Calculated properties

[DFT-LDA] Ba3SrGe2Se8 in Pm (remark: doubtful: it includes the strain energy of another functional's geometry): energy relative to the composition-weighted average of Ba2GeSe4 and Sr2GeSe4 in their P21/m forms = -1.999 meV per atom